{"compound": "3C-silicon carbide", "space_group": "F-43m", "system": "+1.5% biaxial strain in the (001) plane, other dimensions held", "method": "PBEsol+D3", "mean electron mass [electron masses]": 0.30, "measured": "unstrained SiC (zincblende, F-43m): electron mass 0.31 m_e"}